DFT results

GaAl4BAs6 (Cm), on the lattice of GaAl4BP6 | HSE06 hybrid DFT | theoretical E_g (direct) 1.459 eV
cubic ZnLu₂Mg (No. 225) | MS0 | DOS near E_F (about ±0.2 eV) 0.853 states/eV per atom | ⟨v_F⟩ 3.313 10⁵ m/s